{"compound": "TiFe₃Al₂", "space_group": "P4/mmm, tetragonal", "system": "neutral aluminum-on-titanium antisite defect, periodic cell with 24 atoms", "method": "DFT (PBEsol)", "average displacement of first-nearest-neighbor atoms away from the defect site [angstrom]": 0.005, "greatest distance moved by any host atom [angstrom]": 0.006}
{"compound": "ordered GaAs₀.₄Sb₀.₆", "space_group": "Cm, monoclinic", "system": "neutral gallium vacancy (site 2 of 5), periodic cell with 30 atoms", "method": "r2SCAN meta-GGA", "average displacement of first-nearest-neighbor atoms away from the defect site [angstrom]": -0.150, "greatest distance moved by any host atom [angstrom]": 0.424}
{"compound": "VCoPt₁₄", "space_group": "P4/mmm, tetragonal", "system": "neutral cobalt-on-platinum antisite defect (site 3 of 5), periodic cell with 32 atoms", "method": "r2SCAN meta-GGA", "average displacement of first-nearest-neighbor atoms away from the defect site [angstrom]": -0.034, "greatest distance moved by any host atom [angstrom]": 0.067}
{"compound": "La₂FeZnO₆", "space_group": "R3̄, rhombohedral", "system": "neutral iron-on-lanthanum antisite defect, periodic cell with 40 atoms", "method": "r2SCAN meta-GGA", "average displacement of first-nearest-neighbor atoms away from the defect site [angstrom]": -0.082, "greatest distance moved by any host atom [angstrom]": 0.486}
{"compound": "ordered Hg₀.₆Zn₀.₄Se₀.₂Te₀.₈", "space_group": "Imm2, orthorhombic", "system": "neutral mercury vacancy (site 2 of 3), periodic cell with 30 atoms", "method": "r2SCAN meta-GGA", "average displacement of first-nearest-neighbor atoms away from the defect site [angstrom]": -0.286, "greatest distance moved by any host atom [angstrom]": 0.308}
{"compound": "Mo₂CrRuN₄", "space_group": "P3m1, trigonal", "system": "neutral chromium-on-molybdenum antisite defect (site 2 of 2), periodic cell with 32 atoms", "method": "r2SCAN meta-GGA", "average displacement of first-nearest-neighbor atoms away from the defect site [angstrom]": -0.052, "greatest distance moved by any host atom [angstrom]": 0.113}
{"compound": "InAl₅N₃As₃", "space_group": "Cm, monoclinic", "system": "neutral arsenic vacancy (site 1 of 3), periodic cell with 36 atoms", "method": "r2SCAN meta-GGA", "average displacement of first-nearest-neighbor atoms away from the defect site [angstrom]": -0.300, "greatest distance moved by any host atom [angstrom]": 0.570}
{"compound": "ordered CuGaSe₀.₅Te₁.₅", "space_group": "C2, monoclinic", "system": "neutral selenium vacancy, periodic cell with 32 atoms", "method": "r2SCAN meta-GGA", "average displacement of first-nearest-neighbor atoms away from the defect site [angstrom]": 0.105, "greatest distance moved by any host atom [angstrom]": 0.732}
{"compound": "SrLa₂Bi₉", "space_group": "P4/mmm, tetragonal", "system": "neutral bismuth vacancy (site 3 of 4), periodic cell with 24 atoms", "method": "r2SCAN meta-GGA", "average displacement of first-nearest-neighbor atoms away from the defect site [angstrom]": -0.102, "greatest distance moved by any host atom [angstrom]": 0.296}
{"compound": "In₆GaAs₆Sb", "space_group": "P1, triclinic", "system": "neutral arsenic vacancy (site 3 of 6), periodic cell with 28 atoms", "method": "r2SCAN meta-GGA", "average displacement of first-nearest-neighbor atoms away from the defect site [angstrom]": -0.165, "greatest distance moved by any host atom [angstrom]": 1.057}
{"compound": "In3GaPSb3", "space_group": "P1", "system": "neutral Ga-on-Sb antisite (next to 4 In), 32-atom cell", "method": "r2SCAN meta-GGA", "average displacement of first-nearest-neighbor atoms away from the defect site [angstrom]": -0.173, "greatest distance moved by any host atom [angstrom]": 0.202}
{"compound": "LaIr2Al3", "space_group": "Cmcm", "system": "neutral La-on-Ir antisite, 24-atom cell", "method": "r2SCAN meta-GGA", "average displacement of first-nearest-neighbor atoms away from the defect site [angstrom]": 0.093, "greatest distance moved by any host atom [angstrom]": 0.567}
{"compound": "FeNi₇", "space_group": "P4/mmm, tetragonal", "system": "neutral iron-on-nickel antisite defect (site 3 of 3), periodic cell with 32 atoms", "method": "r2SCAN meta-GGA", "average displacement of first-nearest-neighbor atoms away from the defect site [angstrom]": 0.005, "greatest distance moved by any host atom [angstrom]": 0.006}
{"compound": "La2ZnIn", "space_group": "P4/mmm", "system": "neutral In-on-Zn antisite, 32-atom cell", "method": "r2SCAN meta-GGA", "average displacement of first-nearest-neighbor atoms away from the defect site [angstrom]": 0.093, "greatest distance moved by any host atom [angstrom]": 0.094}
{"compound": "Ga₂Al₅As₇", "space_group": "R3m, rhombohedral", "system": "neutral arsenic vacancy (site 2 of 7), periodic cell with 42 atoms", "method": "r2SCAN meta-GGA", "average displacement of first-nearest-neighbor atoms away from the defect site [angstrom]": -0.207, "greatest distance moved by any host atom [angstrom]": 0.517}
{"compound": "Y5Sc3As8", "space_group": "R-3m", "system": "neutral Sc-on-Y antisite (site 2 of 3), 32-atom cell", "method": "r2SCAN meta-GGA", "average displacement of first-nearest-neighbor atoms away from the defect site [angstrom]": -0.069, "greatest distance moved by any host atom [angstrom]": 0.069}